Computed values

compound & system & method & remark & quadrupole coupling C_Q of ¹⁷O [MHz] & field-gradient asymmetry η \\
\hline
low-density non-crystalline InGaZnO$_{4}$ (mass density 4.75 g/cm³) & O atom (bonded to 2 In and 1 Ga; 3.18 Å from the defect) at interstitial H (charge +1; as a hydroxyl; nearest metals In at 2.6 Å, In at 2.6 Å, In at 3.0 Å, Ga at 3.0 Å and Zn at 3.3 Å) & DFT (r2SCAN) & such values missed their lab check; a learned potential made the glass; the sign means little, as η is near 1 & -5.55 & 0.91 \\